Within LDA (VWN), trigonal Mo4Cr2Nb3 (P-3m1) (remark: doubtful) is found to have a density of states within about 0.2 eV of the Fermi level of 0.638 states/eV per atom.

hexagonal ordered Ti2Al0.5Ga0.5C (P-6m2) was studied in rVV10, where its density of states within about 0.2 eV of the Fermi level equals 0.359 states/eV per atom.

Within rev-vdW-DF2, trigonal Zr3SeTe5 (P3m1) is found to have a density of states within about 0.2 eV of the Fermi level of 0.313 states/eV per atom.

Within r²SCAN, tetragonal Cr4Ta3Hf (P4/mmm) is found to have a density of states within about 0.2 eV of the Fermi level of 1.333 states/eV per atom.

Within AM05, cubic RuTlCsF6 (F-43m) is found to have a density of states within about 0.2 eV of the Fermi level of 0.907 states/eV per atom, a spin polarisation near the Fermi level of -100 % and a largest spin moment on one atom of 1.523 μB.

Within BLYP, trigonal In2AlN2P (P3m1) (+1.12% shear deformation between [11-20] and [1-100]) is found to have a density of states within about 0.2 eV of the Fermi level of 0.100 states/eV per atom.

Within HSE, La2PdZnAs2O2 (P-4m2) is found to have a density of states within about 0.2 eV of the Fermi level of 0.323 states/eV per atom.

Within optB88-vdW, trigonal Cu2SrGeSb2 (P-3m1) is found to have a density of states within about 0.2 eV of the Fermi level of 0.121 states/eV per atom.

orthorhombic SnAlLiSc (Pmmm) was studied in OFR2, where its density of states within about 0.2 eV of the Fermi level equals 0.286 states/eV per atom and its mean Fermi velocity equals 6.690 10⁵ m/s.

orthorhombic Mo4W3 (Fmm2) (ε_[001] = +1.6%, uniaxial) was studied in BEEF-vdW, where its density of states within about 0.2 eV of the Fermi level equals 0.588 states/eV per atom.

Ag5Pd3 (Amm2) was studied in r²SCAN, where its density of states within about 0.2 eV of the Fermi level equals 0.368 states/eV per atom.

Hf3TaC4 (Pm-3m) was studied in GGA-PBEsol, where its density of states within about 0.2 eV of the Fermi level equals 0.179 states/eV per atom, its shear modulus (Hill average) equals 206.4 GPa, its Young's modulus (Hill average) equals 496.0 GPa, its elastic constant C11 equals 586.6 GPa, its elastic constant C12 equals 121.8 GPa and its elastic constant C44 equals 190.7 GPa.

orthorhombic Pt4Mg2B (Cmmm) ((001) plane strained biaxially by -3%) was studied in r²SCAN+SOC, where its density of states within about 0.2 eV of the Fermi level equals 0.281 states/eV per atom.

tetragonal AlNaSi (P4/nmm) was studied in r²SCAN, where its density of states within about 0.2 eV of the Fermi level equals 0.105 states/eV per atom.

Within r²SCAN, tetragonal Sn4Co (P4/nbm) ((001) plane strained biaxially by -0.5%) (remark: doubtful) is found to have a density of states within about 0.2 eV of the Fermi level of 0.463 states/eV per atom.

rhombohedral Sc3N (R-3c) was studied in vdW-DF3-opt2, where its density of states within about 0.2 eV of the Fermi level equals 1.342 states/eV per atom.